Task: estimate the r2SCAN result for Ag2PdAl in Pmma.
Answer: formation energy from the elements -0.42 eV per atom

Task: estimate the r2SCAN result for thiospinel ZnCo2S4.
Answer: formation energy from the elements -0.65 eV per atom

Task: estimate the r2SCAN result for Y2NiRuHg2Zn6 in R3m.
Answer: formation energy from the elements -0.31 eV per atom

Q: What does r2SCAN give for TaSiO4 in Pnma?
A: The formation energy from the elements is -2.86 eV per atom.

Task: estimate the r2SCAN result for In2MoO3 in P3.
Answer: formation energy from the elements -1.53 eV per atom

Task: estimate the r²SCAN+U result for Gd2Ni2O5 in Cmcm.
Answer: formation energy from the elements -2.35 eV per atom

Task: estimate the r²SCAN+rVV10 result for InRuO3 in P31c.
Answer: formation energy from the elements -1.36 eV per atom

Q: What does r²SCAN+rVV10 give for Cu4Bi2O in P21?
A: The formation energy from the elements is -0.23 eV per atom.

Q: What does HSE06 give for CsTaS4 in P21?
A: The formation energy from the elements is -1.01 eV per atom.

Q: What does PBEsol give for SrLaFeTiSiN3 in P4/nmm?
A: The formation energy from the elements is -1.25 eV per atom.

Task: estimate the HSE06 result for KLaReTcO6 in C2/m.
Answer: formation energy from the elements -2.12 eV per atom

Task: estimate the r²SCAN+rVV10 result for ScAl4Bi4 in P21/m.
Answer: formation energy from the elements -0.17 eV per atom